Calculated properties

At the r2SCAN level, rhombohedral HfSiO<sub>4</sub> (space group No. 166) shows a crystallographic density D<sub>x</sub> of 8.113 g/cm³, an average nearest-neighbor distance of 1.942 Å, an a-axis length of 3.531 Å, a c-axis lattice parameter of 15.39 Å and a mean distance d<sub>avg</sub> of the 8 nearest atoms from the Si site of 2.016 Å. In experiments on HfSiO4 (tetragonal, I41/amd), the density is 7 g/cm³ (298 K).
At the LDA level, orthorhombic GaSc<sub>2</sub>N<sub>3</sub> (space group No. 71) (+3.6% uniaxial strain along [100]) (remark: without LO-TO splitting) shows a highest-frequency Γ mode without LO–TO splitting of 575 cm-1.